Simulation summary

Crystal & Case & Functional & Remark & Area-normalised count of contacts from film hafnium to electrode molybdenum [per nm²] & Shortest Hf(film)–Mo(electrode) distance [Å] & Mean contact distance between the film's hafnium and the electrode's molybdenum atoms [Å] \\
\hline
Mo/o-Hf$_{0.5}$Zr$_{0.5}$O$_2$/Mo stack in short circuit ((001)-oriented Pca2_1 film, (110)-oriented metal) & 8 cation planes thick, ordered alloy, bcc Mo strained to fit the film, abrupt single-domain model, polarization counted from cubic fluorite, with Hf in place of all the outermost cations at its top interface, polarized toward the top interface, at the interface that the polarization points away from & r²SCAN+rVV10 & not checked against measurements & 12.6 & 2.94 & 3.41 \\